Calculated properties

[r2SCAN meta-GGA] MgZrIrAl intermetallic [F-43m] (remark: signs depend on the cell's orientation): linear electrooptic coefficient r41 (electronic only) = 0.18 pm/V
[r2SCAN meta-GGA] Fe₂La₂O₃S₂ [I4/mmm], at 300 K: 50% thermal conductivity accumulation frequency at 100 nm grain size = 104 1/cm, 90% thermal conductivity accumulation frequency at 100 nm grain size = 377 1/cm
[r2SCAN meta-GGA] AsCeO₂Y [I4mm], Ce 3d level, reference: α-cerium, in space group 225: core-level shift (CLS) = 1.17 eV, initial-state contribution to the core-level shift = 1.00 eV, screening contribution to ΔE_B = 0.16 eV
[r2SCAN+rVV10] PdSb2F12 [P-1]: maximum phonon wavenumber = 718 1/cm, highest zone-centre LO frequency = 718 1/cm, mean phonon frequency = 306 1/cm, Debye characteristic temperature from the first moment of the phonon spectrum = 586 K, largest phonon band gap = 50 1/cm, zero-point vibrational energy (ZPVE) = 56.8 meV per atom